[PET-MAD-S 1.6 (machine-learned potential)] Ge2SeSnTe2 (space group No. 164), (11-20) plane strained biaxially by +3%: energy difference ΔE with respect to the unstrained lattice = 13.02 meV atom⁻¹, mean in-plane stress (negative in compression) = 2.448 GPa